DFT results

clean InN(0001)-(2×2) surface with In adatoms, reaction SiH4(g) → SiH3* + H* (dissociative adsorption; SiH3 goes to the In adatom and H to the In rest atom) at an adatom and the nearest rest atom (bare In and bare In), periodic surface cell, 1.30 nm² by RPBE//r2SCAN+rVV10 (remark: not checked against measurements; its electronic state is in doubt) -> energy of adsorption before reaction, with negative values for bound states 0.13 eV
B-ditantalum pentoxide, chromium atom occupying a tantalum lattice site by DD-RSH-CAM (remark: less sure for a partly filled d or f shell; this method missed its lab check) -> trap level E_t − E_v (0/+1) 0.32 eV, trap depth E_c − E_t (0/+1) 5.33 eV, trap level E_t − E_v (−1/0) 1.27 eV, trap depth E_c − E_t (−1/0) 4.38 eV, trap level E_t − E_v (−2/−1) 2.37 eV, trap depth E_c − E_t (−2/−1) 3.29 eV
the gas-phase dissociative electron attachment e⁻ + MoMeCl2 → MoCl2 + CH3⁻ by ωB97M-V//ωB97X-D3(BJ) (remark: not checked against measurements) -> minimum energy thermochemically required for the reaction at 0 K 2.41 eV
the reaction NH2N* → NH2* + N* on Mo(110) by optB88-vdW//rev-vdW-DF2 (remark: not checked against measurements) -> reaction energy with each species adsorbed separately -1.92 eV
P42/nmc tetragonal Hf0.5Zr0.5O2, Ba on 3.12% of cation sites, compensating O vacancies on 1.56% of O sites, lattice-matched to the polar phase's (001) plane under -1% biaxial strain, own minimum-energy orientation, cation disorder from a single Zr16Hf15BaO63 SQS by r2SCAN+rVV10 (remark: the tetragonal cell is distorted, and is tetragonal only on average) -> density ρ 8.168 g/cc, effective polar optical phonon frequency 247 cm-1
decomposition of adsorbed CNH to adsorbed NH and adsorbed atomic carbon on Al-terminated Al3Ti(110) by harmonic transition-state theory on r2SCAN+rVV10//rev-vdW-DF2 (remark: the same calculation in rev-vdW-DF2 missed its lab check on barriers) -> decadic logarithm of the forward rate coefficient in s⁻¹ at 200 °C 7.4, decadic logarithm of the forward rate coefficient in s⁻¹ at 300 °C 8.4, decadic logarithm of the forward rate coefficient in s⁻¹ at 400 °C 9.1, common logarithm of the rate constant of the back reaction in s⁻¹ per site, at 300 °C and unit coverages -0.1
Ga2O3 in the amorphous state, O atom (neighbours Ga at 1.88 Å (which has 5 O), Ga at 1.91 Å (5 O), Ga at 1.99 Å (5 O)), quenched sample no. 1, free of defects, convolved with a 1 eV broadening function, energies calibrated on the observed peak of ZnO by r2SCAN with a full core hole (remark: not checked against measurements; a learned potential made the glass) -> O K-edge absorption intensity at the top of peak 1 of 3 (as a cross section) 1.05 Mb, O K-edge XAS intensity at the top of peak 2 of 3 (as a cross section) 0.77 Mb, oxygen K-edge X-ray absorption cross section at peak 3 of 3 1.04 Mb
restructured pre-fluorinated m-ZrO2(-111) carrying F, after O-to-F exchange of 1.5 O nm⁻² at 2 F per O removed, 1.33 nm^2 surface supercell by r2SCAN+rVV10 (remark: a rebuilt layer, which a real surface needn't reach) -> mean Bader charge of added F bonded to 2 Zr -0.75 e, mean F-Zr bond distance for added F coordinated to 2 Zr 2.106 Å
SiMe3(NEt2) adsorbed on bare Co(0001), coverage 0.68 per nm², reacted: split into SiC6H16N (on Co) and CH3 (on Co), 1 Si-C bond opened by vdW-DF2 (remark: the same calculation in r2SCAN+rVV10 missed its lab check; other products may be lower) -> reactive adsorption energy relative to the gas-phase molecule (negative = exothermic) -0.02 eV
gas-phase reaction Al(NHMe)3 → AlH(NHMe)2 + HN=CH2 by r2SCAN-D4//PBE0-D3(BJ) (remark: not checked against measurements; the saddle lies below the separated products) -> single-step enthalpy barrier at 298 K 175.0 kJ/mol
La,Al-codoped polar orthorhombic (Pca2_1) Hf0.5Zr0.5O2 with La on 3.12% and Al on 3.12% of the cation sites and compensating vacancies on 1.56% of the O sites, fully relaxed, one Hf15Zr15LaAlO63 special quasirandom structure (SQS), single-domain, x_1 along the long axis and x_3 along P, with P referenced to fluorite by r2SCAN (remark: not checked against measurements) -> piezoelectric coefficient e33 -1.45 C m⁻², piezoelectric coefficient e31 -1.60 C m⁻², piezoelectric coefficient e32 -1.70 C m⁻², piezoelectric coefficient e15 -0.24 C m⁻², piezoelectric coefficient e24 0.55 C m⁻²
freestanding (001)-oriented Hf0.5Zr0.5O2 thin film 3 cation layers thick, cut from the ferroelectric orthorhombic Pca2_1 phase, polar axis along c, alternating Hf and Zr planes, 1 OH⁻ adsorbed on the positive surface and 1 H⁺ on the negative surface per 26 Å² cell by r2SCAN+rVV10 (remark: not checked against measurements; sensitive to the arrangement of H; the k-mesh can miss a band edge) -> EA (bulk band edge, positive polar face) 2.38 eV, electron affinity χ of the negatively poled surface, referenced to the bulk conduction band minimum 2.66 eV
ditungsten nitride in I41/amd, randomly placed C atoms on N sites, 3.1 defects per 100 lattice sites, i.e. 9% of the N sublattice by PBEsol -> RMS atomic displacement from lattice sites 0.03 Å, largest principal strain against the perfect crystal at equal volume (in any cell, uncertain by up to 2 points) 0.8 %
non-crystalline In-Zn oxide of metal composition In:Zn = 1:1, O atom (neighbours Zn at 2.03 Å (which has 4 O), Zn at 2.07 Å (4 O), In at 2.10 Å (5 O), In at 2.18 Å (6 O); 2.52 Å from the defect) at an O vacancy holding one H (charge -1; as H on metal; the missing O was bonded to 2 In and 1 Zn; nearest metals In at 1.9 Å, Zn at 2.1 Å, In at 2.2 Å, In at 3.2 Å and Zn at 3.6 Å) by LAK ΔSCF on r2SCAN geometries (remark: not checked against measurements; a learned potential made the glass; the structure isn't a minimum in HSE06; it may ionize in a larger cell; metals trap two of the electrons, and in HSE06 such forms are almost never as stable as charge +1; without the cell's charged background, about 0.2 eV higher per unit of positive charge) -> O 1s BE shift vs. mean O BE of the defect-free film -0.11 eV
hydroxylated α-Al2O3(0001) slab bearing 15.3 bridging OH per square nanometer of surface, band of the bend of OH bonded to two Al (the 4th highest in wavenumber of 4 such; one mode per cell) at the reacting site after the step O-H* + O-HfCl3* → (O)2HfCl2* + HCl (earlier: HfCl4 binds at O-H and loses Cl as HCl), supercell cross-section 1.4 nm² by rev-vdW-DF2 (remark: such values missed their lab check in r2SCAN+rVV10; the product may have lower forms; less sure, as it couples to atoms that were held) -> harmonic frequency 749 cm-1
polar orthorhombic (Pca21) HfO2 with Gd on 12.5% of the cation sites and Ta on 12.5% of the cation sites, fully relaxed, one Hf24Gd4Ta4O64 special quasirandom structure (SQS), single-domain, x_1 along the long axis and x_3 along P, with P referenced to fluorite by r2SCAN+rVV10 (remark: not checked against measurements) -> elastic stiffness constant C44 91 GPa, elastic stiffness constant C55 87 GPa, elastic stiffness constant C66 129 GPa